Computed values

GdPdAl2 [Cmcm]
functional: PBE
density: 6.78 g/cm³
energy above competing phases: -4 meV/atom
cohesive energy: 4.34 eV/atom
states at Fermi level: 0.53 per eV per atom

tetragonal nickel chromium oxide NiCr2O6 [No. 136]
functional: r2SCAN
density: 5.21 g/cm³
energy above competing phases: 114 meV/atom
cohesive energy: 4.90 eV/atom
states at Fermi level: 0.37 per eV per atom

hexagonal intermetallic Ti5Ni3 [No. 193]
functional: r2SCAN
density: 6.00 g/cm³
energy above competing phases: 31 meV/atom
cohesive energy: 4.95 eV/atom
states at Fermi level: 1.05 per eV per atom

NaAcF4 [P3]
functional: r2SCAN
density: 6.04 g/cm³
energy above competing phases: 33 meV/atom
cohesive energy: 5.36 eV/atom

hexagonal gadolinium zinc silicide GdZnSi [No. 187]
functional: r2SCAN
density: 6.93 g/cm³
energy above competing phases: 6 meV/atom
cohesive energy: 4.07 eV/atom
states at Fermi level: 0.40 per eV per atom

tetragonal tantalum molybdenum selenide TaMoSe [No. 129]
functional: rev-vdW-DF2
density: 10.76 g/cm³
energy above competing phases: 151 meV/atom
states at Fermi level: 0.61 per eV per atom

orthorhombic lanthanum manganese cobalt silicide La2MnCo3Si4 [No. 21]
functional: r2SCAN
density: 6.22 g/cm³
energy above competing phases: 20 meV/atom
cohesive energy: 5.02 eV/atom
states at Fermi level: 0.50 per eV per atom

cubic intermetallic Dy2RhAg [No. 225]
functional: r2SCAN
density: 10.38 g/cm³
energy above competing phases: 26 meV/atom
states at Fermi level: 0.57 per eV per atom

monoclinic yttrium manganese oxide YMn3O6 [No. 12]
functional: r2SCAN+U+rVV10
density: 4.65 g/cm³

trigonal BaSb2O6 [No. 162]
functional: r2SCAN+rVV10
density: 5.63 g/cm³
energy above competing phases: -132 meV/atom
cohesive energy: 4.90 eV/atom

cubic NiP2 [No. 205]
functional: r2SCAN
density: 4.98 g/cm³
energy above competing phases: 10 meV/atom
cohesive energy: 4.23 eV/atom
states at Fermi level: 0.06 per eV per atom
lab value: density 4.7 g/cm³ (pyrite)

CaSc5O3 [P-3m1]
functional: r2SCAN
density: 3.54 g/cm³
energy above competing phases: 156 meV/atom
cohesive energy: 5.41 eV/atom
states at Fermi level: 0.44 per eV per atom

orthorhombic nickel aluminum fluoride NiAlF5 [No. 71]
functional: r2SCAN+U
density: 3.78 g/cm³
energy above competing phases: 66 meV/atom

trigonal Ba3NiRuSbO9 [No. 164]
functional: r2SCAN+U
density: 6.66 g/cm³
energy above competing phases: -1 meV/atom

Sr3WO6 [P21/c]
functional: r2SCAN
density: 6.11 g/cm³
energy above competing phases: 6 meV/atom
cohesive energy: 6.03 eV/atom

monoclinic La3ThO5N [No. 6]
functional: r2SCAN
density: 7.54 g/cm³
cohesive energy: 7.04 eV/atom